Compound  System  Method  E_bind (positive means attraction) for Fermi energy at mid-gap [eV]  E_bind (positive means attraction) for Fermi energy at the conduction band edge [eV]  E_bind (positive means attraction) for neutral defects [eV]
ZnO  oxygen divacancy  hybrid DFT (HSE06)  -0.45  -0.05  -0.05